transition-state theory on r²SCAN+rVV10 gives the etch step (*O)Si(OH)3 + HCOOH(g) → *OH + Si(OCHO)(OH)3(g) (HCOOH breaking the last Si-O back bond; once the site has reacted with 1 H2O) on α-quartz SiO2(0001) with 9.7 geminal OH groups per nm² (1.44 nm² cell) (remark: this method missed its lab check on barriers) a log10 of the rate per vacant site in s⁻¹ for barrier crossing from the gas phase, 1 Torr and 250 °C of -14.3, a log10 of the rate per vacant site in s⁻¹ for barrier crossing from the gas phase, 1 Torr and 600 °C of -8.6, a log10 k_ads→TS (s⁻¹) at 25 °C, adsorbed state as reactant of -25.1, a log10 k_ads→TS (s⁻¹) at 250 °C, adsorbed state as reactant of -9.6 and a log10 k_ads→TS (s⁻¹) at 600 °C, adsorbed state as reactant of -1.3.
scalar-relativistic LDA predicts that a free pair of neutral selenium and bismuth atoms (lowest electronic state found, relative to the separate atoms) (remark: not checked against measurements; lacks spin-orbit coupling, which matters here) has a potential energy of interaction with the atoms 1.1 Å apart of 156.1 eV, a potential energy of interaction with the atoms 1.2 Å apart of 101.0 eV, a potential energy of interaction with the atoms 1.3 Å apart of 65.81 eV, a potential energy of interaction with the atoms 1.4 Å apart of 42.58 eV, a potential energy of interaction with the atoms 1.5 Å apart of 26.92 eV and a potential energy of interaction with the atoms 1.6 Å apart of 16.24 eV.
B2GP-PLYP-D3(BJ)//ωB97X-D3(BJ) predicts that the gas-phase ion-pair formation e⁻ + GeMe2(CF3) → GeMe2⁺ + CF3⁻ + e⁻ (remark: not checked against measurements) has a minimum energy thermochemically required for the reaction at 0 K of 8.26 eV.
harmonic transition-state theory on r²SCAN+rVV10//rev-vdW-DF2 gives decomposition of adsorbed CH2NC to adsorbed CH2 and adsorbed CN on the Cu(111) surface (remark: the same calculation in rev-vdW-DF2 missed its lab check on barriers) a log10 of the forward rate constant in s⁻¹ at 200 °C of 3.4, a log10 of the forward rate constant in s⁻¹ at 300 °C of 5.0, a log10 of the forward rate constant in s⁻¹ at 400 °C of 6.2 and a log10 of the backward rate constant in site⁻¹ s⁻¹ at 300 °C and unit coverages of 3.7.
r²SCAN on r²SCAN+rVV10 geometries predicts that a Hf atom (bonded to 4 N, and to 2 O of the surface) of intact adsorbed Hf(NMe2)4 on hydroxylated monoclinic HfO2(-111) surface (2.3 terminal OH/nm², 2.3 bridging OH/nm²) (coverage 0.76 per nm²) (remark: at best metastable, as a reacted form is lower) has a ground-state Bader charge of Hf of 2.47 e, a final-state partial charge on Hf from Bader analysis, including the charge of the core hole of 2.47 e and a ΔN_Bader of the adsorbate (core-hole state minus ground state, overestimates charge transfer) of 0.29.
rev-vdW-DF2 gives atomic C on the Mo(110) surface (1.8 C atoms/nm², most stable site) a Δz of C from the topmost clean-surface atoms (positive outward) of 1.13 Å, a nearest C–Mo separation of 1.98 Å and an AIM atomic charge q_C of -1.08 e.
PBE0-D3(BJ)/SMD//B3LYP-D4 predicts that HCl-induced Ge–F bond rupture in Ge(OH)3-F in aqueous media (3 further explicit waters, etchant at 1 mol/L, its parts already together, associative path) (remark: this method missed its lab check) has a Gibbs free energy of association of the separated reactants into the reactant complex at 25 °C of 10.1 kJ mol⁻¹, a Gibbs energy of activation Δ‡G for TS1 measured from the isolated reactants (formation of the Ge-Cl bond, 25 °C) of 17.0 kJ mol⁻¹, a Gibbs free energy of the intermediate (adduct) relative to the separated reactants at 25 °C of 6.6 kJ mol⁻¹, a G(TS2) − G(separated reactants) for Ge–F bond breaking with H transfer at 25 °C of 30.1 kJ mol⁻¹ and a product-complex free energy at 25 °C, referenced to the free reactants of 6.9 kJ mol⁻¹.
scalar-relativistic ωB97M-V gives a free pair of neutral silicon and bismuth atoms (lowest electronic state found, classical scattering by the repulsive part of the potential, by centre-of-mass energy) (remark: not checked against measurements) a diffusion cross section at 100 eV of 4.36 Å², a diffusion cross section at 300 eV of 2.67 Å², a diffusion cross section at 1000 eV of 1.42 Å² and a diffusion cross section at 3000 eV of 0.707 Å².
r²SCAN+rVV10 predicts that C2/m β-Ga2O3 as a free-standing (001) film of 2 cation layers (indexed on a 12.2 × 3.0 × 5.8 Å cell, bare) (remark: not checked against measurements; the film left that phase as it relaxed, and what it became depends on the search) has a cation layer 1–2 spacing (surface layer = 1, avg. of both sides) of 2.972 Å.
LDA predicts that TiO2 in the rutile structure with Zr occupying 1 of the Ti sites in 8 formula units ((110) film clamped to the lattice of MoO2, space group Cm, the ideal rutile cell's axes a ≤ b, single domain at 0 K and fixed strain) (remark: the same calculation in r2SCAN+rVV10 missed its lab check; for one orientation of the dopants; the cell is polar, so this may be a frozen ferroelectric's response; undoped rutile TiO2 comes out much too soft) has an orientationally averaged static dielectric constant of 58.6, a zero-frequency dielectric constant for E ⊥ film plane of 68.8, a static relative permittivity along the a axis of 50.6, a static dielectric constant along b of 50.6 and an εc(0) of 74.7.
LC-ωPBE-D3(BJ)/SMD//B3LYP-D4 gives hydrolysis of the Ge–Sn bond in the GeSn cluster model GeH3-SnH3 by H2O in aqueous solution (3 further explicit waters, in pure water, direct path with no adduct) (remark: this method missed its lab check; the change with temperature is unreliable) a log10(k_Eyring/s⁻¹) per bond at 80 °C in pure water of -10.5 and a log10(k_Eyring/s⁻¹) per bond at 160 °C in pure water of -7.5.
B3LYP-D4/C-PCM predicts that the second intermediate in the aqueous cleavage of the Si-Ge bond of Si(GeH3)(OH)2-GeH3 (a cluster model of SiGe) by F⁻ (3 further explicit waters, etchant at 1 mol/L, associative path; at this point: with the bond broken and a new group on the center) has an internuclear distance of the scissile Si–Ge bond to the leaving group of 4.272 Å, a d(Si–F) of the new bond of 1.629 Å and a ∠(new ligand–central atom–leaving group) of 106 degrees.
PBEsol predicts that wurtzite AlN with Ca on 12.5% of the cation sites and Si on 12.5% of the cation sites (stress-free, one quasi-random Al36Ca6Si6N48 cell, uniform polarization reversal through the layered hexagonal structure) (remark: not checked against measurements) has a ferroelectric switching barrier of 226.5 meV per formula unit, an E_reversed − E_initial (dopants fixed in place) of -6.5 meV per formula unit and a half the switched polarization along c of 128.7 μC/cm².
rev-vdW-DF2 gives CH3OH adsorbed on Rh(111) precovered with 3.0 CH2CHCH2 per nm² (1.01 nm² cell) a longest C–H bond in the adsorbed species of 1.11 Å, a C-O bond length of the adsorbed species of 1.43 Å and an O-H bond length of the adsorbed species of 0.99 Å.
ωB97M-V/SMD//B3LYP-D4 gives the acid hydrolysis of the Si–C bond in Si(OH)3-CH2SiH3 (a cluster model of SiC or SiCO) by H3O⁺ in aqueous solution (1 further explicit water, etchant at 1 mol/L, an alternative to the lowest path found, direct path with no adduct) (remark: this method missed its lab check; with so few waters the separated reactants lie too high, so the etchant seems too reactive) a ΔG‡ at 25 °C (maximum rise in G from the reactants or any prior minimum) of 152.0 kJ mol⁻¹.
ωB97M-V/C-PCM//B3LYP-D4 gives the aq. reaction producing GeH(OOH)(GeH3)2 + H2 from H2O2 + GeH2(GeH3)2 (undissociated molecules at 1 mol/L in pure water, no explicit solvent) (remark: checked against only a few measurements) a free energy of reaction ΔGr (T = 25 °C) of 10.9 kJ mol⁻¹.